DFT results

1. CaScCu2Pb2 (P-3m1), +1% biaxial strain in the (0001) plane: hybrid DFT (HSE06) (remark: doubtful) E_strain 1.991 meV atom⁻¹
2. ordered AuAlSTe0.5Se0.5 (P1): PET-OMAD-S (machine-learned potential) volume 23.2 A^3/atom
3. TaWN2 (Cmc21): DFT (PBEsol) electron-phonon mass enhancement parameter λ 0.800, electron mean free path λ (300 K) 3.862 nm
4. PbZn3Se4 (R3m): hybrid DFT (HSE06) calculated lowest direct bandgap 1.915 eV
5. Cs2PtCl2Br2 (Pmm2): HISS effective mass of electrons 0.89 m_0
6. IrPtSn4 (P4/mmm), +1.6% biaxial strain in the (001) plane: DFT (LDA) (remark: without LO-TO splitting) highest Γ-point phonon frequency 194 cm^-1
7. YAgSSe (Cmm2): r2SCAN+D3(BJ)-ATM static dielectric constant κ 16.9
8. Cs4Ca4SbPAs2 (I4mm): optPBE-vdW formation enthalpy -0.93 eV per atom
9. D03 Fe3Ga: SevenNet-l3i5 (machine-learned potential) (remark: without LO-TO splitting) highest Γ-point phonon frequency 238 cm^-1
10. ordered BaSe0.5S0.5 (P4/mmm): DFT (r2SCAN) ω_max(Γ) of the simulation cell 177.9 cm^-1
11. SiSSe (Ima2): HSE06+D3 lowest Γ-point phonon frequency excluding acoustic modes (imaginary reported as negative) 51.36 cm^-1
12. RhAl3 (Cmcm): DFT (r2SCAN) formation enthalpy -0.68 eV per atom
13. ScHfTaO6 (P4_2nm), +3% uniaxial strain along [100]: MACE-MPA-0+D3(BJ) (machine-learned potential) volume 12.3 A^3/atom
14. layered LiMoO2 (R-3m): DFT (r2SCAN) lowest Γ-point phonon frequency excluding acoustic modes (imaginary reported as negative) 266.4 cm^-1
15. V2Sn (I4/mmm): DFT (r2SCAN) elastic stiffness constant C13 113.3 GPa, elastic stiffness constant C33 244.4 GPa, elastic stiffness constant C44 97.68 GPa, VRH Poisson's ratio 0.292, longitudinal wave speed c_L in a polycrystal 5.821 km s⁻¹, v_t (polycrystal) 3.153 km s⁻¹
16. La2PdZnAs2O2 (P-4m2), +0.8% uniaxial strain along [100]: DFT (r2SCAN) (remark: without LO-TO splitting) highest Γ-point phonon frequency 415 cm^-1